hexagonal LaPd2Ga3 (P6/mmm, No. 191), r2SCAN structure by r²SCAN + Boltzmann transport with a constant mean free path (remark: this method missed its lab check; the bands' parts of the mean Hall coefficient nearly cancel, so unequal scattering could change even its sign) -> apparent charge-carrier density from the modulus of the mean Hall constant at 295 K 5.28 ×10²² cm⁻³, ratio of Hall mobility to mean free path (in nm) at 295 K 0.963 cm2/V·s